DFT results

Within ωB97M-V//ωB97X-D3(BJ), the gas-phase ion-pair formation e⁻ + TiMeCl → TiCl⁺ + CH3⁻ + e⁻ (remark: not checked against measurements) is found to have a thermochemical reaction threshold ΔE(0 K) of 9.61 eV. Within PBE0-D3(BJ)//ωB97X-D3(BJ), dissociative electron attachment to gas-phase NbCl5(OH2) producing NbCl5⁻ and H2O (remark: not checked against measurements) is found to have a thermochemical reaction threshold ΔE(0 K) of -2.56 eV. electron-impact ion-pair formation from gas-phase GeH4 giving GeH3⁺ and H⁻ was studied in r²SCAN-D4//ωB97X-D3(BJ) (remark: not checked against measurements), where its thermochemical reaction threshold ΔE(0 K) equals 10.95 eV. the VCl⁺ + Cl + 2e⁻ channel in electron ionization of gaseous VCl2 was studied in CCSD(T)//ωB97X-D3(BJ) (remark: not checked against measurements), where its thermochemical reaction threshold ΔE(0 K) equals 12.34 eV. Within B2GP-PLYP-D3(BJ)//ωB97X-D3(BJ), the gas-phase dissociative ionization e⁻ + GeH3(NHtBu) → GeH2(NHtBu) + H⁺ + 2 e⁻ (remark: not checked against measurements) is found to have a thermochemical reaction threshold ΔE(0 K) of 16.90 eV. Within r²SCAN-D4//ωB97X-D3(BJ), the gas-phase dissociative ionization e⁻ + ZnEtF → ZnEt + F⁺ + 2 e⁻ (remark: not checked against measurements) is found to have a thermochemical reaction threshold ΔE(0 K) of 22.96 eV. Within r²SCAN-D4//ωB97X-D3(BJ), electron-impact ion-pair formation from gas-phase InHCl2 giving InCl2⁺ and H⁻ (remark: not checked against measurements) is found to have a thermochemical reaction threshold ΔE(0 K) of 10.29 eV. the gas-phase dissociative electron attachment e⁻ + SiH2FCl → SiH2F⁻ + Cl was studied in CCSD(T)//ωB97X-D3(BJ) (remark: not checked against measurements), where its thermochemical reaction threshold ΔE(0 K) equals 3.43 eV.